Task: estimate the r2SCAN result for As4Ga2GeZn (I-42m).
Answer: mean surface energy of the equilibrium shape 0.74 J/m², share of the equilibrium shape on its main form of face 51 %, flatness of the equilibrium shape 1, elongation of the equilibrium shape 1.05, sphericity of the equilibrium shape 0.94 and formation energy of a 5 nm particle -0.206 eV per atom

Task: estimate the r2SCAN result for Hf2Ta2Cu2Ge2Si4SeS (P4mm).
Answer: mean surface energy of the equilibrium shape 0.61 J/m², share of the equilibrium shape on its main form of face 74 %, flatness of the equilibrium shape 5.91, elongation of the equilibrium shape 1, sphericity of the equilibrium shape 0.58 and formation energy of a 5 nm particle -0.520 eV per atom

Q: What does r2SCAN+rVV10 give for NaSiTe2 (P-42_1c)?
A: The mean surface energy of the equilibrium shape is 0.21 J/m², the share of the equilibrium shape on its main form of face is 61 %, the flatness of the equilibrium shape is 1, the elongation of the equilibrium shape is 1.56, the sphericity of the equilibrium shape is 0.88 and the formation energy of a 5 nm particle is -0.399 eV per atom.

Task: estimate the r2SCAN+rVV10 result for Sc7In3S12 (C2/m).
Answer: mean surface energy of the equilibrium shape 0.39 J/m², share of the equilibrium shape on its main form of face 61 %, flatness of the equilibrium shape 3.16, elongation of the equilibrium shape 1.03, sphericity of the equilibrium shape 0.72 and formation energy of a 5 nm particle -1.744 eV per atom